Calculated properties

| formula | system | method | remark | quadrupole coupling C_Q of ¹¹⁵In [MHz] |
|---|---|---|---|---|
| low-density amorphous structure of InGaZnO4 at 5.53 grams per cubic centimetre | In atom (bonded to 5 O at 2.09 to 2.16 Å), sample 4, generated by quenching, no defect introduced | LAK on r2SCAN geometries | such values missed their lab check, which had only other elements; a learned potential made the glass | 215 |